formula & system & method & remark & Ge 3d5/2 binding energy (referenced to the vacuum level of the adsorbate-free surface, calibrated to one measured line) [eV] & E_B(Ge 3d5/2) − E_B(substrate Ge 3d5/2) [eV] \\
\hline
clean Ge(100)-p(2×2) with buckled dimers & surface Ge atom (bonded to 3 Ge, and to O of the adsorbate; 3.3 Å below the adsorbate-free surface's top heavy atom) beside reacted O2 (split into 2 × O (on Ge)), surface coverage 0.78 nm⁻² & PBEsol ΔSCF on r2SCAN+rVV10 geometries & a 3p hole stands in for the 3d one; other products may be lower & 34.27 & 0.44 \\